Simulation summary

gamma-TiCu(101) surface, 8.3-Å-thick slab by EAM (force field) => surface energy 1.64 J/m²
Al2 As3 Ga1(11-20) surface [No. 156], 4.0-Å-thick slab by PET-OMAD-S+D3(BJ) (machine-learned potential) => surface energy 0.89 J/m²
ordered AlAs0.5Sb0.5(11-20) surface [No. 156], 8.4-Å-thick slab by PET-OMat-S (machine-learned potential) => surface energy 0.48 J/m²
zincblende NbN(110) surface [No. 216], 10.1-Å-thick slab by PET-OMat-S (machine-learned potential) => surface energy 0.67 J/m²
L12 La3In(111) surface, 5.9-Å-thick slab by DFT (PBE) => surface energy 0.71 J/m²
Hf3Si2 [P4/mbm], (100) surface, 7.0 Å film by DFT (LDA) (remark: doubtful: it includes the strain energy of another functional's geometry) => surface energy 2.68 J/m²
B20 CoGe(001) surface [No. 198], 4.6-Å-thick slab by PET-OMat-S (machine-learned potential) => surface energy 1.24 J/m²
α-quartz GeO2(0001) surface [No. 154], 5.8-Å-thick slab by DFT (LDA) (remark: doubtful: it includes the strain energy of another functional's geometry) => surface energy 1.82 J/m²
Al1 Cu3(010) surface [No. 11], 4.0-Å-thick slab by DFT (PBEsol) => surface energy 1.78 J/m²
Al2 Ga2 Ge1 O8(001) surface [No. 12], 7.6-Å-thick slab by SevenNet-l3i5 (machine-learned potential) => surface energy 1.09 J/m²
In2 N1 P1 Sr4(010) surface [No. 38], 7.9-Å-thick slab by DFT (PBE) => surface energy 0.55 J/m²
FeRu [Fd-3m], (001) surface, 3.7 Å film by DFT (PBEsol) (remark: not the ground state) => surface energy 2.97 J/m²
Mg1 O2 Pd1(10-10) surface [No. 166], 4.4-Å-thick slab by DFT (r2SCAN) (remark: doubtful: it includes the strain energy of another functional's geometry) => surface energy 0.99 J/m²
In1 S1(010) surface [No. 58], 16.0-Å-thick slab by DFT (PBE) => surface energy 0.76 J/m²
Cu2 Sb2 Sr1(100) surface [No. 129], 6.8-Å-thick slab by optB88-vdW (remark: doubtful: it includes the strain energy of another functional's geometry) => surface energy 0.65 J/m²
Bi2 Se3(100) surface [No. 62], 5.8-Å-thick slab by DFT (PBE) (remark: doubtful: it includes the strain energy of another functional's geometry) => surface energy 0.03 J/m²
stishovite (SiO2) [P42/mnm], (110) surface, 9.0 Å film by DFT (PBE) => surface energy 1.15 J/m² [experiment: SiO2 (amorphous): mean surface energy = 0.27 J/m² (surface enthalpy)]
β-ThCl4(110) surface, 11.9-Å-thick slab by CHGNet 0.3.0 (machine-learned potential) => surface energy 0.15 J/m²
CoNiSi4 [R-3m], (11-20) surface, 7.5 Å film by DFT (PBE) (remark: doubtful: it includes the strain energy of another functional's geometry) => surface energy 1.53 J/m²
CaMg2Bi2 [P-3m1], (0001) surface, 15.2 Å film by DFT (PBE) => surface energy 0.48 J/m²
rocksalt ScC(001) surface, 18.5-Å-thick slab by BLYP (remark: doubtful: it includes the strain energy of another functional's geometry) => surface energy 1.10 J/m²
Co2NiSi6 [Immm], (110) surface, 9.2 Å film by DFT (PBEsol) (remark: doubtful: it includes the strain energy of another functional's geometry) => surface energy 1.62 J/m²
chalcopyrite BeSnAs2 [I-42d], (110) surface, 7.9 Å film by DFT (r2SCAN) => surface energy 0.83 J/m²
Al9 Nb1 Ta2(100) surface [No. 12], 4.2-Å-thick slab by DFT (LDA) => surface energy 2.46 J/m²
Fe2 Mn1 Ni3(110) surface [No. 47], 8.1-Å-thick slab by DFT (PBEsol) => surface energy 2.43 J/m²
corundum-type Rh2O3(0001) surface, 18.7-Å-thick slab by DFT (PBE) => surface energy 1.18 J/m²
γ-LiAlO2(001) surface, 7.8-Å-thick slab by PBE+D3 (remark: doubtful: it includes the strain energy of another functional's geometry) => surface energy 1.94 J/m²
Ti(001) surface [No. 225], 12.3-Å-thick slab by DFT (PBE) => surface energy 1.62 J/m² [experiment: Ti (phase not stated): mean surface energy = 1.69 J/m² (at melting point)]
Br1 Cl2 Cs1 Cu1(100) surface [No. 63], 7.2-Å-thick slab by PET-OMat-S (machine-learned potential) => surface energy 0.11 J/m²
PtNiAlAs [Pmn21], (100) surface, 5.6 Å film by PET-OMat-S (machine-learned potential) => surface energy 1.13 J/m²
Co1 Rh1(10-10) surface [No. 166], 5.3-Å-thick slab by DFT (PBE) => surface energy 2.17 J/m²
2-MnP4(001) surface [No. 2], 9.8-Å-thick slab by PBE+U (remark: doubtful: it includes the strain energy of another functional's geometry) => surface energy 1.51 J/m²